First-principles data

ωB97M-V//r²SCAN+rVV10 run on HF adsorbed on α-cristobalite SiO2(101) with 4.9 Cl per nm², coverage 0.61 per nm², intact (remark: not checked against measurements) finished: ΔE_ads (negative means binding) = -0.24 eV